DFT results

formula  space group  method  volume per atom [Å3/atom]
Ti3GeO8  No. 3  GGA-PBEsol  10